crystal	symmetry	system	theory	remark	result
chalcopyrite silver indium selenide	-	V_Ag[0], in the silver-rich limit	r2SCAN+rVV10	-	ΔE_f without atomic relaxation 0.99 eV
orthorhombic bismuth triborate	Pca2_1, orthorhombic	V_B[0], Wyckoff 4a, (x, y, z) = (0.0, 0.82, 0.08), B-rich chemical potentials	DFT-r2SCAN	-	ΔE_f without atomic relaxation 11.69 eV; ΔM_tot 1 Bohr magnetons
orthorhombic TiRhSi	Pnma, orthorhombic	V_Si[0], in the silicon-rich limit	DFT-r2SCAN	-	ΔE_f without atomic relaxation 3.84 eV; ΔM_tot 0.0 Bohr magnetons
SrS	Pm-3m	neutral S vacancy, S-rich	DFT-r2SCAN	-	ΔE_f without atomic relaxation 5.07 eV
Ag6GeO4(SO4)	I41/amd	neutral O vacancy, site 16h at 0 0.04 0.82, O-rich	DFT-r2SCAN	-	ΔE_f without atomic relaxation 2.77 eV; ΔM_tot 0.0 Bohr magnetons
tetragonal ScPd2Ag	P4/mmm, tetragonal	V_Pd[0], in the palladium-rich limit	DFT-r2SCAN	-	ΔE_f without atomic relaxation 2.16 eV; ΔM_tot 0.0 Bohr magnetons
hexagonal La4MnOSe6	P6_3mc, hexagonal	V_La[0], 2b position, (x, y, z) = (1/3, 2/3, 0), La-rich chemical potential	DFT-r2SCAN	-	ΔE_f without atomic relaxation 9.03 eV
orthorhombic Ti4InN	Cmcm, orthorhombic	V_Ti[0], 8f site at (0, 0.2, 0.5), Ti-rich conditions	DFT-r2SCAN	-	ΔE_f without atomic relaxation 2.06 eV; ΔM_tot 0.6 Bohr magnetons
hexagonal Ba3SrNb2O9	P6_3/m, hexagonal	V_Nb[0], in the niobium-rich limit	DFT-r2SCAN	-	ΔE_f without atomic relaxation 18.02 eV; ΔM_tot 1 Bohr magnetons
cubic Co2MnSn	Fm-3m, cubic	V_Sn[0], in the tin-rich limit	DFT-r2SCAN	ends as Co on Sn's site beside a vacancy of Co	ΔE_f without atomic relaxation 4.76 eV; ΔM_tot 4.4 Bohr magnetons
cubic La4As3	I-43d, cubic	V_La[0], in the lanthanum-rich limit	r2SCAN+rVV10	-	ΔE_f without atomic relaxation 2.64 eV
monoclinic InVO4	C2/m	neutral O vacancy, site 8j at 0.14 0.35 0.03, O-rich	DFT-r2SCAN	-	ΔE_f without atomic relaxation 4.97 eV; ΔM_tot 0.0 Bohr magnetons
In3GaO6	Ia-3	neutral O vacancy, O-rich	DFT-r2SCAN	-	ΔE_f without atomic relaxation 4.41 eV; ΔM_tot 0.0 Bohr magnetons
Mo3RhB3	Cmcm	neutral Mo vacancy, site 8f at 0 0.29 0.11, Mo-rich	DFT-r2SCAN	-	ΔE_f without atomic relaxation 2.94 eV; ΔM_tot 0.0 Bohr magnetons
tetragonal Al2GeS	I-42d, tetragonal	V_S[0], in the sulfur-rich limit	DFT-r2SCAN	-	ΔE_f without atomic relaxation 4.54 eV; ΔM_tot 0.0 Bohr magnetons
antiperovskite Mn3SnN	Pm-3m	neutral Mn vacancy, Mn-rich	DFT-r2SCAN	-	ΔE_f without atomic relaxation 0.80 eV; ΔM_tot 2.7 Bohr magnetons